Simulation summary

Formula & System & Method & Remark & Result \\
\hline
gaseous CH3C(CH2)NC(CH3)NCCH2 & - & PBE0-D3(BJ) & - & shortest C-H distance 1.080 Å; longest C-H distance 1.09 Å; shortest C-C distance 1.300 Å; longest C-C distance 1.49 Å; shortest C-N distance 1.210 Å; longest C-N distance 1.41 Å \\
diamond cubic Si & (S(Si) + Fᵢ) complex, most stable geometry for each charge state & r2SCAN & - & transition level above valence band (+1/0) 0.74 eV; pressure coefficient of the transition level's height above the valence band (+1/0) -12 meV/GPa; pressure coefficient of the transition level's depth below the conduction band (+1/0) -5 meV/GPa \\
HCl* → Cl* + H* on Rh(111) & - & harmonic transition-state theory on rev-vdW-DF2 & this method missed its lab check on barriers; no saddle was found on the path & log10 of the backward rate constant in s⁻¹ (300 °C, per site at unit coverages) 1.6; log10 of the reaction probability per collision from the gas (300 °C) 0.0 \\
bare Co(0001) & surface Co atom (bonded to 9 Co, and to O of the adsorbate; 0.1 Å above the adsorbate-free surface's top heavy atom; one of 6 alike) beside reacted O2 (split into 2 × O (on Co)), coverage 1.19 per nm² & PBEsol ΔSCF on r2SCAN+rVV10 geometries & other products may be lower; about the mean of a spin-split line & core-level Co 2p3/2 binding-energy shift (relative to the substrate's own line) 0.02 eV \\